First-principles data

With r2SCAN+rVV10, we obtain for polar orthorhombic (Pca21) HfO2 (clamped to the polar phase's (011) plane at -3% biaxial strain, in its own lowest orientation) a mean Bader charge of Hf of 2.72 e and a mean Bader charge of O of -1.36 e.